{"compound": "monoclinic Sc₃HfZr₂FeTe₂", "space_group": "Pm", "method": "DFT (r2SCAN)", "remark": "doubtful: it includes the strain energy of another functional's geometry", "enthalpy of mixing ΔH_mix from the Amm2 end members Sc₃Zr₃FeTe₂ and Sc₃Hf₃FeTe₂ [meV atom⁻¹]": -13.34}